gallium niobate in Cmcm, #63 (same cell size and shape as LuNbO4) was studied in HSE06, where its calculated energy band gap equals 4.57 eV.

Within PBEsol, francium copper silver oxide (Fr2CuAgO4) in Amm2, #38 is found to have a calculated energy band gap of 0.95 eV.

Within mBEEF, lithium gold telluride (LiAuTe) in F-43m, #216 is found to have a cell volume per atom of 21.2 Å3/atom.

Within AM05, the Mo-Ir compound Mo3Ir in P2/m, #10 is found to have a DOS near E_F (about ±0.2 eV) of 0.985 states/eV per atom and an average Fermi velocity of 4.024 10⁵ m/s.